Calculated properties

formula & symmetry & theory & net magnetic moment [μB per formula unit] \\
\hline
Cm2(CN2)NCl & Cmmm & r²SCAN & 0.00 \\